First-principles data

[r²SCAN] AgBa2NaO4 [P4/mmm, #123]: root-mean-square displacement of oxygen along the c axis at 298 K = 0.116 Å, r.m.s. amplitude of thermal vibration of O transverse to the c-axis at T = 298 K = 0.085 Å
[r²SCAN] CrSi2 [I4/mmm]: formation energy from the elements = -0.3 eV/atom [expt.: CrSi2 (C40, P6222): formation enthalpy -100.4 kJ/mol (298 K)]
[r²SCAN] NaGaCr2O8 [C2/m], at 300 K: v_median of heat carriers along the axis of smallest κ = 1.4 km/s, median lifetime of phonons carrying heat along the worst-conducting direction = 2.8 ps
[r²SCAN] PdSm2BaO5 [P4/mbm, #127]: static dielectric constant κ = 23
[r2SCAN+rVV10] Cd3TeSe2 [Fdd2, #43]: phonon contribution to the Helmholtz free energy (T = 50 K) = 20 meV atom⁻¹, phonon contribution to the Helmholtz free energy (T = 100 K) = 12 meV atom⁻¹, phonon contribution to the Helmholtz free energy (T = 200 K) = -18 meV atom⁻¹, phonon contribution to the Helmholtz free energy (T = 298 K) = -58 meV atom⁻¹, phonon contribution to the Helmholtz free energy (T = 600 K) = -228 meV atom⁻¹, phonon contribution to the Helmholtz free energy (T = 1000 K) = -513 meV atom⁻¹
[r²SCAN] CdZr4P6O24 [R-3, #148]: rms atomic displacement of cadmium per Cartesian direction at 0 K = 0.045 Å, rms atomic displacement of zirconium per Cartesian direction at 0 K = 0.034 Å, rms atomic displacement of phosphorus per Cartesian direction at 0 K = 0.040 Å, rms atomic displacement of oxygen per Cartesian direction at 0 K = 0.063 Å
[r²SCAN] Sr2Bi2O7 [Imma]: rms atomic displacement of strontium per Cartesian direction at 0 K = 0.043 Å, rms atomic displacement of bismuth per Cartesian direction at 0 K = 0.027 Å, rms atomic displacement of oxygen per Cartesian direction at 0 K = 0.061 Å
[HSE06 + SOC] rhombohedral BiI3 [R-3]: undoped Seebeck coefficient at 900 K in the density-of-states scattering model = -937 μV K⁻¹
[r2SCAN and PBEsol+U] CrAgS2 [R3m, #160] (remark: signs depend on the cell's orientation): piezoelectric constant e15 = -0.22 C/m², piezoelectric constant e22 = -0.36 C/m², piezoelectric constant e31 = -0.04 C/m², piezoelectric constant e33 = -0.36 C/m²
[r²SCAN] GaV4C3 [P63/mmc, #194]: energy below which phonons contribute half of the electrical resistivity at 77 K = 23 meV
[r2SCAN+rVV10] BiGa4As3 [P-43m, #215]: average phonon frequency of the Ga atoms = 169 cm-1, average phonon frequency of the Bi atoms = 100 cm-1, average phonon frequency of the As atoms = 176 cm-1
[r2SCAN + SOC] BaSnP2O8 [C2/m, #12], holes: maximum power factor divided by relaxation time at 300 K = 14 ×10¹⁰ W/(m K² s), maximum power factor divided by relaxation time at 600 K = 25 ×10¹⁰ W/(m K² s), maximum power factor divided by relaxation time at 900 K = 29 ×10¹⁰ W/(m K² s)
[r2SCAN+rVV10] Y2Te3 [C2/m, #12], at 600 K: cubic-to-harmonic force ratio in percent at classical thermal displacements = 26, percent of heat-carrying phonon scattering due to four-phonon processes = 10, 100 × κ_C/(κ_P + κ_C) = 10
[r²SCAN] ilmenite BiNaO3, at 600 K: median mean free path (MFP) of heat-conducting phonons = 14 nm, median velocity of the phonons responsible for heat conduction = 2.4 km/s, median lifetime of the phonons responsible for heat conduction = 6.2 ps
[r2SCAN + SOC] AgV3O8 [P21/m], electrons (remark: The undoped crystal's own electrons and holes change the coefficient by 10 μV/K or more up to 10¹⁸ per cm³ at 600 K and up to 10¹⁹ at 900 K, and the second set's often at heavier doping and lower temperature too. Those values hang on the gap, and on giving electrons and holes the same relaxation time. r2SCAN usually makes a gap too narrow. HSE06 gives these bands a gap of 2.04 eV): Seebeck coefficient (1e+18 cm⁻³ doping, 900 K) = -439 μV K⁻¹, Seebeck coefficient (1e+19 cm⁻³ doping, 900 K) = -495 μV K⁻¹, Seebeck coefficient (1e+20 cm⁻³ doping, 900 K) = -368 μV K⁻¹, Seebeck coefficient (1e+21 cm⁻³ doping, 900 K) = -167 μV K⁻¹
[HSE06 + SOC] SnCa2O4 [Cmce, #64], electrons: maximum power factor divided by relaxation time at 300 K = 2.7 ×10¹⁰ W/(m K² s), maximum power factor divided by relaxation time at 600 K = 7.5 ×10¹⁰ W/(m K² s), maximum power factor divided by relaxation time at 900 K = 13 ×10¹⁰ W/(m K² s)